DFT results

TlNdP4O12 (space group P21/c) was studied in r2SCAN, where its electron effective mass m* equals 2.20 m0.
Ga$_{3}$V$_{13}$ (space group Amm2, orthorhombic) was studied in r2SCAN, where its formation energy per atom equals -0.20 eV/atom.